First-principles data

With r2SCAN, we obtain for SrCaW2O8 in I-4m2 an electric field gradient Vzz at Sr of 6.40 ×10²¹ V/m², a ηQ(Sr) of 0.00, a magnitude of the Sr quadrupole coupling constant of 47.2 MHz, a highest NQR transition frequency for Sr of 7.87 MHz, an electric field gradient Vzz at Ca of 2.00 ×10²¹ V/m² and a ηQ(Ca) of 0.00.

With r2SCAN, we obtain for monoclinic silver magnesium fluoride Ag4Mg2F9 in #15 an electric field gradient Vzz at Mg of -0.36 ×10²¹ V/m², a ηQ(Mg) of 0.64, a magnitude of the Mg quadrupole coupling constant of 1.72 MHz and a highest NQR transition frequency for Mg of 0.484 MHz.

With r2SCAN, we obtain for rhombohedral intermetallic Mg3MnNi8 in #160 an electric field gradient Vzz at Mn of -0.26 ×10²¹ V/m², a ηQ(Mn) of 0.00, a magnitude of the Mn quadrupole coupling constant of 2.06 MHz and a highest NQR transition frequency for Mn of 0.619 MHz.

With r2SCAN, we obtain for rhombohedral rubidium cadmium hafnium oxide Rb2CdHf3O8 in #160 an electric field gradient Vzz at Cd of 14.1 ×10²¹ V/m², a ηQ(Cd) of 0.00, an electric field gradient Vzz at Hf of 30.2 ×10²¹ V/m², a ηQ(Hf) of 0.35, a magnitude of the Hf quadrupole coupling constant of 2458 MHz and a highest NQR transition frequency for Hf of 520 MHz.

With r2SCAN, we obtain for tetragonal intermetallic SrAuAl3 in #107 an electric field gradient Vzz at Sr of 3.84 ×10²¹ V/m², a ηQ(Sr) of 0.00, a magnitude of the Sr quadrupole coupling constant of 28.4 MHz and a highest NQR transition frequency for Sr of 4.73 MHz.

Calculations on orthorhombic CsScSe2O6 in #62 with r2SCAN yield an electric field gradient Vzz at Cs of -6.08 ×10²¹ V/m², a ηQ(Cs) of 0.63, a magnitude of the Cs quadrupole coupling constant of 0.504 MHz, a highest NQR transition frequency for Cs of 0.104 MHz, an electric field gradient Vzz at Sc of 1.03 ×10²¹ V/m² and a ηQ(Sc) of 0.62.

Calculations on hexagonal ordered Ge0.5Si0.5 in #187 with r2SCAN yield an electric field gradient Vzz at Ge of 3.32 ×10²¹ V/m², a ηQ(Ge) of 0.00, a magnitude of the Ge quadrupole coupling constant of 15.8 MHz, a highest NQR transition frequency for Ge of 2.63 MHz, an electric field gradient Vzz at Si of -0.47 ×10²¹ V/m² and a ηQ(Si) of 0.00.

Calculations on monoclinic rubidium silver plutonium selenide Rb2Ag2PuSe4 in #12 with r2SCAN+rVV10 yield an electric field gradient Vzz at Rb of -2.24 ×10²¹ V/m², a ηQ(Rb) of 0.04, a magnitude of the Rb quadrupole coupling constant of 7.24 MHz, a highest NQR transition frequency for Rb of 3.62 MHz, an electric field gradient Vzz at Ag of 0.86 ×10²¹ V/m² and a ηQ(Ag) of 0.83.

Calculations on triclinic C14H18Cl2N6O6Pd in #2 with r2SCAN+rVV10 yield an electric field gradient Vzz at Cl of 18.4 ×10²¹ V/m², a ηQ(Cl) of 0.12, a magnitude of the Cl quadrupole coupling constant of 36.4 MHz and a highest NQR transition frequency for Cl of 18.2 MHz.

Calculations on orthorhombic LaSrO2Br in #63 with r2SCAN yield an electric field gradient Vzz at Sr of 9.34 ×10²¹ V/m², a ηQ(Sr) of 0.12, a magnitude of the Sr quadrupole coupling constant of 68.9 MHz, a highest NQR transition frequency for Sr of 11.5 MHz, an electric field gradient Vzz at La of 17.2 ×10²¹ V/m² and a ηQ(La) of 0.15.

With r2SCAN+rVV10, we obtain for trigonal calcium titanium sulfide CaTi8S16 in #164 an electric field gradient Vzz at Ca of -2.79 ×10²¹ V/m², a ηQ(Ca) of 0.00, a magnitude of the Ca quadrupole coupling constant of 2.75 MHz and a highest NQR transition frequency for Ca of 0.589 MHz.

With r2SCAN+U, we obtain for orthorhombic MnZnGeO4 in #62 an electric field gradient Vzz at Zn of 2.24 ×10²¹ V/m², a ηQ(Zn) of 0.73, a magnitude of the Zn quadrupole coupling constant of 6.62 MHz, a highest NQR transition frequency for Zn of 1.83 MHz, an electric field gradient Vzz at Mn of 2.29 ×10²¹ V/m² and a ηQ(Mn) of 0.44.

With r2SCAN, we obtain for orthorhombic strontium vanadium oxide Sr3VO6 in #36 an electric field gradient Vzz at V of -3.07 ×10²¹ V/m², a ηQ(V) of 0.10, a magnitude of the V quadrupole coupling constant of 3.86 MHz and a highest NQR transition frequency for V of 0.827 MHz.

With r2SCAN, we obtain for orthorhombic strontium lanthanum gold silicide SrLaAuSi3 in #69 an electric field gradient Vzz at Sr of -1.71 ×10²¹ V/m², a ηQ(Sr) of 0.89, a magnitude of the Sr quadrupole coupling constant of 12.6 MHz, a highest NQR transition frequency for Sr of 1.96 MHz, an electric field gradient Vzz at La of 3.00 ×10²¹ V/m² and a ηQ(La) of 0.56.

With r2SCAN+rVV10, we obtain for BaGaBi2 in C2/c an electric field gradient Vzz at Ba of -2.59 ×10²¹ V/m², a ηQ(Ba) of 0.40, a magnitude of the Ba quadrupole coupling constant of 14.8 MHz, a highest NQR transition frequency for Ba of 7.58 MHz, an electric field gradient Vzz at Ga of 1.50 ×10²¹ V/m² and a ηQ(Ga) of 0.76.

Calculations on tetragonal uranium palladium germanide UPd2Ge2 in #139 with r2SCAN yield an electric field gradient Vzz at Pd of -0.92 ×10²¹ V/m², a ηQ(Pd) of 0.80, a magnitude of the Pd quadrupole coupling constant of 14.6 MHz, a highest NQR transition frequency for Pd of 4.00 MHz, an electric field gradient Vzz at Ge of 5.54 ×10²¹ V/m² and a ηQ(Ge) of 0.19.